Simulation summary

CaHfNi2 in P4/mmm by r2SCAN => magnitude of C_Q(Hf) 1485 MHz, highest pure quadrupole resonance frequency of hafnium 318 MHz, electric field gradient (EFG) V_zz at nickel nuclei -4.05 ×10²¹ V/m², EFG asymmetry parameter η at the Ni site 0.00, magnitude of C_Q(Ni) 15.9 MHz, highest pure quadrupole resonance frequency of nickel 7.93 MHz
Sr2GaTiO6 in Fm-3m by r2SCAN => plasma energy ħω_p 2.09 eV, RMS Fermi velocity 2.15 ×10⁵ m/s, figure of merit ρ_0λ 27.1 ×10⁻¹⁶ Ω m², current spin polarisation P -99 %
NH4AgBr3 in P-4m2 by r2SCAN => density of states at the Fermi energy 0.15 per eV per atom
Y2TiRuSi2 in P-4m2 by r2SCAN => shear modulus of elasticity 51.7 GPa, Young modulus 133 GPa, Poisson's ratio 0.29, mass per unit volume 5.48 g/cm3, hydrostatic bulk modulus 105 GPa, universal anisotropy index (5G_V/G_R + K_V/K_R − 6) 1.3
Hf2MnPt in P4/mmm by r2SCAN => hyperbolic spectral bandwidth Δ(ħω) 0.00 eV, avg. Im ε_inter for λ from 800 to 2500 nm 35
Gd2Ge2O7 (gadolinium pyrogermanate) in P1 by r2SCAN => number of electrons in occupied 5d states per Gd atom 1.1, occupied Gd 5d band center relative to the valence band maximum -2.62 eV, number of electrons in occupied 4f states per Gd atom 7.1, occupied Gd 4f band center relative to the valence band maximum -2.32 eV, number of electrons in occupied 4s states per Ge atom 0.6, occupied Ge 4s band center relative to the valence band maximum -6.73 eV
Sc2ZnAl in Fm-3m by r2SCAN => bulk modulus K 82 GPa
Ti2Mo2C3 in C2/m by r2SCAN => interband contribution to ε_2 at 3 eV 14, interband contribution to ε_2 at 5 eV 11